DFT results

According to r2SCAN, Pt2ThAc (R-3m) has a number of electrons in occupied 5f states per Th atom of 0.6, a thorium 5f band centre (filled states only, Fermi level at zero) of -2.73 eV, a number of electrons in occupied 5d states per Pt atom of 8.8 and a platinum 5d band centre (filled states only, Fermi level at zero) of -3.89 eV.